Simulation summary

With r2SCAN+SOC, we obtain for BiNa3S4 (space group I-42m) a formation energy of -0.74 eV per atom. Calculations on HfSSe (space group C2/m) with optPBE-vdW yield a formation energy of -1.56 eV per atom. With r2SCAN, we obtain for Cd5BeSe2Te4 (space group P3m1) a formation energy of -0.56 eV per atom. With r2SCAN, we obtain for MgBa3O4 (space group P6_3/mmc) a formation energy of -2.43 eV per atom. With r2SCAN, we obtain for Zn3HgBeS3Te2 (space group Cm) a formation energy of -0.63 eV per atom. Calculations on PbNaCl3 (space group Pm) with optB86b-vdW yield a formation energy of -1.54 eV per atom. With PET-MAD-S 1.6 (machine-learned potential), we obtain for MoGaN2 (space group P3m1) a formation energy of -0.32 eV per atom. Calculations on AlZn2Au4 (space group I4/mmm) with MACE-MPA-0 (machine-learned potential) yield a formation energy of -0.23 eV per atom.